Computed values

Compound & System & Functional & Remark & Result \\
\hline
surface reaction CH$_{3}$NCH$_{2}$_ads → CH$_{3}$NCH_ads + H_ads on single-crystal Mo(110) & - & rev-vdW-DF2 & not checked against measurements & ΔE$_{rxn}$ (species adsorbed separately) -0.65 eV \\
the reaction CHC(O)NC* → CNCO* + CH* on Ru(10-15) & - & rev-vdW-DF2 & not checked against measurements & ΔE$_{rxn}$ (species adsorbed separately) -0.43 eV \\
amorphous SiO2 with 4.1 OH per nm² & reaction [CHO2]* + HfCl4 → Cl* + [CHO2]HfCl3 at a full inhibitor layer of HCOOH (bound by HCOOH + OH* → CHO2* + H2O; 4.1 per nm²), 1.45 nm² cell & r2SCAN+rVV10 & not checked against measurements; one patch of a glass that a learned potential made; the slab has a lower form & energy change of reaction from isolated reactants to adsorbed products -0.81 eV; reaction energy from the separated reactants to the separated products 0.15 eV \\
wurtzite CoO(0001) with 5.7 bridging OH per nm² (a model of cobalt's native oxide) & reaction [C4H9S]* + MoCl5 → Cl* + [C4H9S]MoCl4 at a full inhibitor layer of butanethiol (bound by BuSH + OH* → C4H9S* + H2O; 5.7 per nm²), less one molecule per cell,, 1.40 nm² cell & optB88-vdW//r2SCAN+rVV10 & not checked against measurements; in the adsorbed product the ligand only bridges to the surface; other bonds change too; this method nearly closes the oxide's gap & energy change of reaction from isolated reactants to adsorbed products -1.20 eV \\
amorphous Si$_{2}$N$_{2}$O functionalized with NH$_{2}$ at 1.7/nm², OH at 3.4/nm² and NH at 3.4/nm² & reaction N-H* + SiH3Cl → N-SiH3* + HCl, simulation cell cross-section 1.18 nm² & rev-vdW-DF2//r2SCAN+rVV10 & not checked against measurements; its edge-sharing tetrahedra may be unusually reactive; one patch of a glass that a learned potential made; the slab has a lower form & reaction energy from the separated reactants to the separated products 0.40 eV \\
reaction CoCp(CO)2* + H* → Co(CO)2* + CpH* on Co/Si-terminated CoSi2(110) & - & optB88-vdW//rev-vdW-DF2 & this method puts whole depositions too far uphill & ΔE$_{rxn}$ (species adsorbed separately) -0.82 eV \\
reaction Al(CH3CH(CH2)CH3)(Cp)* → Al(Cp)* + CH3CH(CH2)CH3* on Al-terminated θ-CuAl2(001) & - & optB88-vdW//rev-vdW-DF2 & this method puts whole depositions too far uphill; a bond is so stretched that an adsorbate may be little more than its pieces & ΔE$_{rxn}$ (species adsorbed separately) 0.05 eV \\
dissociation of adsorbed Al(N(CH$_{3}$)$_{2}$)(CH$_{3}$O) into adsorbed Al(N(CH$_{3}$)$_{2}$) and CH$_{3}$O on Al-terminated Al$_{3}$Ta(110) & - & optB88-vdW//rev-vdW-DF2 & this method puts whole depositions too far uphill & ΔE$_{rxn}$ (species adsorbed separately) 0.52 eV \\